First-principles data

ZnZr6N4 in Cmcm, interstitial iron (Fe_i); r²SCAN (remark: with the framework broken); Fe binding energy (one added atom) -3.77 eV
ordered TiGe1.5Si0.5 in C222_1, interstitial iron (Fe_i); r²SCAN; Fe binding energy (one added atom) -1.86 eV; change in cell volume induced by one extra iron atom 18.4 Å^3; ΔM_tot of the cell on adding one Fe atom 0.83 μB
Ba2NiUO6 in Fm-3m, interstitial iron (Fe_i); r2SCAN+U; Fe binding energy (one added atom) -2.55 eV; change in cell volume induced by one extra iron atom 24.3 Å^3; ΔM_tot of the cell on adding one Fe atom -2 μB
rutile titania in P4_2/mnm, interstitial iron (Fe_i); r²SCAN (remark: may include the filling of a band); Fe binding energy (one added atom) -1.72 eV
Ba4(CN2)N2 in Pnma, interstitial iron (Fe_i); r²SCAN (remark: may include the filling of a band); Fe binding energy (one added atom) -1.77 eV
SrAl2O4 in P63, interstitial Fe; r²SCAN; Fe binding energy (one added atom) -4.41 eV; change in cell volume induced by one extra iron atom 4.9 Å^3; ΔM_tot of the cell on adding one Fe atom 2 μB
Pt5Te4 in P21/c, interstitial Fe; r²SCAN; Fe binding energy (one added atom) -1.41 eV; change in cell volume induced by one extra iron atom 14.6 Å^3; ΔM_tot of the cell on adding one Fe atom 3.42 μB
ordered TiGe0.25Si1.75 in I2_12_12_1, interstitial iron (Fe_i); r²SCAN; Fe binding energy (one added atom) -1.38 eV; change in cell volume induced by one extra iron atom 16.4 Å^3; ΔM_tot of the cell on adding one Fe atom 0.00 μB